Simulation summary

Compound, Space group, Case, Functional, Remark, Result
SrSnN2, I-42d, lattice parameters set to CaSnN2 values, HSE06, -, wavenumber of the lowest-lying optical phonon at the Brillouin zone centre (negative if imaginary) 131.8 cm-1
MgYInSiO6, R3, -, r2SCAN+rVV10, -, volume per atom 10.1 Å³ per atom
Hg5S4Se, Cm, -, HSE06, -, calculated band gap Eg 0.20 eV
Be2STe, I-42d, -, r2SCAN, doubtful, effective mass of electrons 0.34 m_e
Sc3As2S, Immm, -, PBEsol, -, isotropic shear modulus μ (Hill approximation) 64.76 GPa; modulus of elasticity (Hill average) 159.0 GPa; Poisson's ratio (Voigt–Reuss–Hill average) 0.227; longitudinal acoustic velocity (polycrystalline average) 6.291 km/s; polycrystalline shear wave velocity 3.737 km/s; ΘD (elastic) 462.5 K
Ba2AgAuO4, C2/m, -, SevenNet-l3i5 (machine-learned potential), without LO-TO splitting, highest-frequency Γ mode without LO–TO splitting 555 cm-1
Y4Se3STe2, C2, -, r2SCAN, -, max. Γ phonon freq. (computed cell) 265.4 cm-1; formation energy referenced to the Immm phases of Y2Se2Te and Y2S2Te 4.114 meV per atom
HfTa3C4, Cmmm, -, HISS, -, volume per atom 11.2 Å³ per atom